Calculated properties

Crystal & Case & Functional & Remark & Log10 of the forward rate constant in s⁻¹ (200 °C, per site at unit coverages) & Log10 of the forward rate constant in s⁻¹ (300 °C, per site at unit coverages) & Log10 of the forward rate constant in s⁻¹ (400 °C, per site at unit coverages) & Log10 of the backward rate constant in s⁻¹ (300 °C, per site at unit coverages) \\
\hline
reaction Rh(EtCp)(chd)* + O* → Rh(chd)* + cyclo[C(CH2CH3)(O)CHCHCHCH]* on Rh(111) & chd: 1,3-cyclohexadiene & harmonic transition-state theory on RPBE//rev-vdW-DF2 & the path may rise further; a lower path, on which other bonds change too, may exist; only an estimate, as no saddle converged & 2.2 & 3.9 & 5.2 & -3.1 \\